Simulation summary

Task: estimate the HSE06-D3(BJ)//r²SCAN+rVV10 result for the reaction C4H10O3P* + H* → BuPO3H2 at a full inhibitor layer of butylphosphonic acid (bound by BuPO3H2 + OH* → PC4H10O3* + H2O; 5.4 per nm²) on amorphous Al$_2$O$_3$ with 7.2 OH/nm² (1.11 nm² of surface per supercell) (remark: r2SCAN+rVV10 missed its lab check on layers' densities and losses; a higher saddle may lie on the way; one patch of a glass that a learned potential made; the slab has a lower form).
Answer: activation barrier 1.37 eV

Task: estimate the r²SCAN+rVV10 result for the reaction C2H4(g) → C2H4* (addition to dangling bonds; one C atom bonds to each site) at an atom of a step's edge and the lower terrace's nearest (bare C and bare Si) on 4H-SiC(0001) with single-bilayer steps and hydrogen passivation everywhere but the reaction site (slab model with a 2.62 nm² lateral cell) (remark: this method missed its lab check on barriers).
Answer: activation energy with respect to the adsorbed reactant 0.09 eV, ΔE$_{TS}$ with reactants at infinite separation as reference -0.16 eV, reverse activation energy 3.66 eV and overall reaction barrier, maximum energy rise from any state to a subsequent state 0.09 eV

Q: What does r²SCAN+rVV10 give for the reaction BH3(g) → BH2* + H* (dissociative adsorption) at the two atoms of one dimer (bare Si and bare Si) on clean 2×1-reconstructed Si(001) surface with one P impurity just beneath the reaction site (slab model with a 2.36 nm² lateral cell) (remark: this method missed its lab check on barriers; a higher saddle may lie on the way; the saddle covers only a later part of the step)?
A: The activation barrier from the start of the path is 0.05 eV, the ΔE$_{TS}$ with reactants at infinite separation as reference is -2.12 eV and the reverse activation energy is 0.07 eV.

Q: What does r²SCAN+rVV10 give for the etch step (*N)2(*NH)SiF + MeOH(g) → (*N)2SiF(OCH3)···*NH2 (MeOH adding across the Si-N back bond (to *NH)) on β-Si$_3$N$_4$(0001) passivated by 6.0 NH$_2$ and 6.0 NH per nm² (periodic surface cell, 1.50 nm² in area) (remark: this method missed its lab check on barriers)?
A: The reaction barrier with respect to the adsorbed reactant is 1.88 eV, the saddle-point energy relative to the separated reactants is 1.37 eV and the reverse activation energy is 0.80 eV.

Task: estimate the RPBE//r²SCAN+rVV10 result for the etch step (*Si)2(*SiH)SiH + NF2(g) → (*Si)2(*SiH)Si• + NHF2(g) (NF2• taking H) on dimerized Si(100)-(2×1) with one terminal Si-H bond per dimer atom (simulation box with 1.18 nm² in-plane area) (remark: r2SCAN+rVV10 missed its lab check on barriers; semilocal DFT tends to lower or remove radicals' barriers).
Answer: reaction barrier measured from the adsorbed initial state 0.34 eV, saddle-point energy relative to the separated-reactant asymptote 0.50 eV, reverse activation energy relative to the adsorbed products 0.20 eV and overall activation barrier including desorption (largest uphill energy difference from any state to a later one) 0.50 eV

Task: estimate the optB88-vdW//r²SCAN+rVV10 result for the reaction O-H* + PH2(tBu) → O-PH(tBu)* + H2 (PH2(tBu) = (tert-butyl)phosphine) on amorphous Si$_2$N$_2$O slab bearing NH$_2$ (1.7 nm⁻²), OH (3.4 nm⁻²) and NH (3.4 nm⁻²) (1.18 nm² of surface per supercell) (remark: r2SCAN+rVV10 missed its lab check on barriers; its edge-sharing tetrahedra may be unusually reactive; one patch of a glass that a learned potential made; the slab has a lower form).
Answer: energy barrier with respect to the adsorbed state 2.45 eV and ΔE‡ relative to the separated reactants 1.81 eV

Q: What does r²SCAN+rVV10 give for the reaction BuCCH → C6H9* + H* (by C-H scission; BuCCH = 1-hexyne) on bare Cu(111) (0.88 nm² cell) (remark: this method missed its lab check on barriers)?
A: The energy barrier with respect to the adsorbed state is 1.60 eV and the ΔE‡ relative to the separated reactants is -0.44 eV.

Task: estimate the optB88-vdW//r²SCAN+rVV10 result for the reaction SiMe2(NMe2)2 → C6H17N2Si* + H* (by C-H scission; SiMe2(NMe2)2 = bis(dimethylamino)dimethylsilane) on clean C54-TiSi$_2$(001) (1.57 nm² of surface per supercell) (remark: r2SCAN+rVV10 missed its lab check on barriers; the slab has a lower form).
Answer: energy barrier with respect to the adsorbed state 0.93 eV and ΔE‡ relative to the separated reactants -0.38 eV